{"compound": "TiRe", "system": "(010) thin film, ~9 Å thick ({110} of the parent cubic lattice), outermost Ti replaced by Hf", "method": "LDA", "density of states within about 0.2 eV of the Fermi level [states/eV per atom]": 1.076}
{"compound": "BaSnS₂", "system": "(010) thin film, ≈12-Å-thick layer", "method": "PBEsol", "electron affinity [eV]": 2.05}